First-principles data

## intermetallic Hf₂OsRh (Fm3̄m), (331) slab
r²SCAN results
γ_surf: 2.1 J m⁻²

## ordered W₀.₅Mo₀.₅C (P6̄m2), (101̄0) slab
r²SCAN results
γ_surf: 3.7 J m⁻²

## L12 ScPt3 (Pm-3m), (110) surface
r²SCAN+rVV10 results
γ_surf: 2.5 J m⁻²

## intermetallic Ag₅Al₄ (Cmcm), (010) slab
r²SCAN results
γ_surf: 0.8 J m⁻²

## rhenium gallium germanide ReGaGe (P4/nmm), (101) slab
r²SCAN results
γ_surf: 2.0 J m⁻²

## Ti2CSb (P63/mmc), (10-13) surface
r²SCAN results
γ_surf: 1.4 J m⁻²

## Zr₄ReO₂₈P₇ (P1), (001) slab
r²SCAN results
γ_surf: 0.8 J m⁻²

## ScInP₂O₈ (C2/m), (101) slab
r²SCAN results
γ_surf: 0.8 J m⁻²

## intermetallic BaTl₈ (I4/mmm), (301) slab
r²SCAN+rVV10 results
γ_surf: 0.5 J m⁻²

## strontium indium oxide Sr₄InO₅ (I4), (001) slab
r²SCAN results
γ_surf: 0.4 J m⁻²

## scheelite-type VLuO₄, (211) slab
r²SCAN results
γ_surf: 1.1 J m⁻²

## Hf5Sn3 (P63/mcm), (11-20) surface
r²SCAN results
γ_surf: 1.6 J m⁻²

## intermetallic Fe₆Ga₂Al (C2/m), (001) slab
r²SCAN results
γ_surf: 1.7 J m⁻²

## CdCaSi₂P₄ (I4̄), (211) slab
r²SCAN+rVV10 results
γ_surf: 0.9 J m⁻²

## Ti3P-type Ta₃Ge, (110) slab
r²SCAN+rVV10 results
γ_surf: 2.4 J m⁻²

## CeRhZn2 (Cmcm), (113) surface
r²SCAN results
γ_surf: 1.3 J m⁻²

## intermetallic PdPt₆Cu (Fm3̄m), (211) slab
r²SCAN results
γ_surf: 1.9 J m⁻²

## AlGa₇Ag₈Se₈S₈ (P1), (1̄11) slab
r²SCAN results
γ_surf: 0.4 J m⁻²

## Rb3AuSn4 (Pmmn), (110) surface
r²SCAN results
γ_surf: 0.2 J m⁻²

## intermetallic CePt₂Au₃ (Imm2), (011) slab
r²SCAN results
γ_surf: 1.3 J m⁻²

## YPdCu (Cmcm), (130) surface
r²SCAN results
γ_surf: 1.1 J m⁻²

## SrGeTeO₆ (P312), (101̄2) slab
r²SCAN results
remark: may be polar
γ_surf: 1.1 J m⁻²

## thallium barium copper oxide TlBa₁₆Cu₃₁O₃₂ (C2/m), (101̄) slab
r²SCAN results
γ_surf: 0.7 J m⁻²

## intermetallic SrPd₂Ga₂ (P4/nmm), (112) slab
r²SCAN results
γ_surf: 0.9 J m⁻²